formula & symmetry & functional & formation energy [eV per atom] & measured \\
\hline
ErBiW2O9 & #62 & RPBE & -2.18 & - \\
Hf2InC MAX phase & P63/mmc & DFT (PBEsol) & -0.77 & - \\
tetragonal TlSe & I4/mcm & rev-vdW-DF2 & -0.26 & formation enthalpy = -14.65 kcal/mol (298 K) \\
wurtz-stannite Cu2CdSiS4 & - & vdW-DF-cx & -0.54 & - \\
CsCl-type TmZn & - & vdW-DF-cx & -0.37 & - \\
luberoite (Pt5Se4) & - & vdW-DF2 & -0.31 & formation enthalpy = -241.67 kJ/mol \\
stannite-type copper cadmium tin selenide & - & BLYP & -0.41 & - \\
HfAu & #129 & RPBE & -0.53 & - \\